Computed values

## orthorhombic AuNa$_2$RbO$_2$ (space group Pnnm, #58), Ca$_\text{Na}$, substituted fraction x = 1/16
HSE results
computed widest band gap in the vicinity of the Fermi level: 2.850 eV
max. atomic spin moment m$_s$: 0.036 μ_B

## tetragonal SnNi$_2$Hf$_2$ (space group P4$_2$/mnm, #136), (1 0 0) surface plane, thickness t = 14.0 Å
HSE03 results
DOS within ~0.2 eV of E$_F$: 0.488 states/eV per atom

## rhombohedral Fe$_3$CrTa$_2$ (space group R$\bar{3}$m, #166)
SevenNet-l3i5 (machine-learned potential) results
E$_f$: -0.2 eV per atom

## SrCaTi2O6 (space group I-42m), neutral Ti vacancy, 40-atom cell
r²SCAN results
mean outward displacement of first-shell atoms from the defect site: 0.087 Å
max. displacement of host atoms: 0.220 Å

## Ta4WMo3 (space group Pmmm), neutral Ta vacancy (next to 4 Mo and 4 W), 32-atom cell
r²SCAN results
DOS within ~0.4 eV of E$_F$: 0.784 states/eV per atom

## tetragonal RhIrMnTa (space group I$\bar{4}$m2, #119), V$_\text{Mn}^{0}$, calculated in a cell of 32 atoms
GGA-PBEsol results
mean outward displacement of first-shell atoms from the defect site: -0.026 Å
max. displacement of host atoms: 0.135 Å

## monoclinic BiYO$_3$ (space group C2/c, #15), As$_\text{Bi}$, substituted fraction x = 1/8
HSE results
substitution energy E$_{sub}$: -0.5 eV

## CsLi$_{4}$RbSb$_{2}$ (space group Pmm2), neutral Rb$_\text{i}$ center, cell size N$_{atoms}$ = 32
r²SCAN+D3(BJ)-ATM results
remark: doubtful
net μ$_{spin}$ per cell: 0.000 μ_B
max. atomic spin moment m$_s$: 0.000 μ_B